Simulation summary

Compound  Symmetry  System  Method  Remark  Result
rock salt lead monoselenide  -  wavelength: 850, thickness: 600, diameter: 5, bias: 1.2, gap: HSE06, bands: hse06, shift: 0.11  a photodiode's simulation (drift-diffusion from r2SCAN+rVV10 and HSE06, with an input set by hand)  with an input set by hand  bandwidth (BW) as a photodiode 44.32 GHz; quantum efficiency η at λ = 850 nm 100 %; efficiency-bandwidth product 44.16 GHz; saturation photocurrent per unit area 55204.5 A/cm²
defect chalcopyrite HgAl<sub>2</sub>Te<sub>4</sub>  -  temperature: 300, mass of: Hg, mass: 65.0  Boltzmann equation in r2SCAN, with Hg's mass set to 65  -  directionally averaged κ<sub>L</sub> at 300 K from the r2SCAN phonon BTE with one element's mass altered 3.12 W/(m K); maximum directional κ<sub>L</sub> at 300 K from the r2SCAN phonon Boltzmann transport equation with one element's mass modified 3.26 W/(m K); r2SCAN BTE phonon thermal conductivity κ<sub>ph</sub> in the direction of poorest heat conduction at 300 K, with one element assigned a different mass 3.05 W/(m K); ratio of maximum to minimum directional lattice thermal conductivity at 300 K from the Boltzmann transport equation with r2SCAN and an altered atomic mass for one element 1.07; direction-averaged κ<sub>L</sub> at 300 K without isotope scattering (r2SCAN phonon BTE, modified atomic mass for one element) 3.16 W/(m K); r²SCAN BTE mode-averaged phonon linewidth normalized by frequency at 300 K with mass substitution on one element 1.33 %
Ga<sub>2</sub>VO<sub>4</sub>  P4<sub>1</sub>22, No. 91  -  r2SCAN+U  -  ρ<sub>calc</sub> 5.79 g/cm3; decomposition energy (negative if stable) 35 meV per atom
Ti<sub>2</sub>ZnN  Cmcm, No. 63  -  DFT (r2SCAN)  -  bulk elastic modulus 164 GPa
Fe<sub>2</sub>MnAl  I4/mmm, No. 139  -  r2SCAN+DMFT at 600 K with a fixed double counting, paramagnetic, with an assumed rate for phonons  -  electrical resistivity at 600 K from dynamical mean-field theory 114 μΩ-cm; paramagnetic-state thermoelectric power at 600 K from dynamical mean-field theory -1 μV/K
Ti<sub>5</sub>ON<sub>4</sub>  Immm, No. 71  -  DFT (r2SCAN)  -  formation energy per atom -2.1 eV atom⁻¹
Sr4Sn3O10  I4/mmm  -  BSE on r2SCAN  -  O K-edge linear dichroism 1.01 Mb; BSE depth of the lowest-energy O K-edge XAS peak below the CBM -3.3 eV
Sc<sub>3</sub>SnC  Pm-3m, No. 221  -  the Boltzmann equation for a metal (on r2SCAN's electron-phonon coupling, with PBEsol's spin-orbit correction)  -  electron mean free path at 300 K 8.0 nm; resistivity due to electron-phonon scattering at 300 K 25.48 μΩ-cm; r2SCAN resistivity of a square wire of width 8 nm at 300 K, including any spin-orbit correction 58.7 μΩ-cm; Drude relaxation time at 300 K (r2SCAN, with any spin-orbit correction) 21.3 fs; r2SCAN electrical resistivity anisotropy ratio (max/min, including any SOC correction) 1.00; electrical resistivity due to phonon scattering at 300 K in the direction of highest conductivity (r²SCAN plus any spin-orbit coupling correction) 25.48 μΩ-cm